CCSD(T)//ωB97X-D3(BJ) predicts that the gas-phase dissociative ionization e⁻ + SiMe3(nBu) → SiMe2(nBu) + CH3⁺ + 2 e⁻ (remark: not checked against measurements) has a thermodynamic threshold (T = 0 K) of 13.76 eV.

ωB97M-V//ωB97X-D3(BJ) predicts that the gas-phase ion-pair formation e⁻ + FeCpMe(CO)2 → FeMe(CO)2⁺ + Cp⁻ + e⁻ (remark: not checked against measurements; a ground state's spin is unsure) has a thermodynamic threshold (T = 0 K) of 8.65 eV.

r²SCAN-D4//ωB97X-D3(BJ) predicts that the gas-phase dissociative ionization e⁻ + ScH(NEtMe)2 → ScH(NEtMe) + NEtMe⁺ (rearranged) + 2 e⁻ (remark: not checked against measurements) has a thermodynamic threshold (T = 0 K) of 8.96 eV.

CCSD(T)//ωB97X-D3(BJ) gives the gas-phase dissociative ionization e⁻ + InCl2(NEtMe) → InCl(NEtMe)⁺ (rearranged) + Cl + 2 e⁻ (remark: not checked against measurements) a thermodynamic threshold (T = 0 K) of 10.70 eV.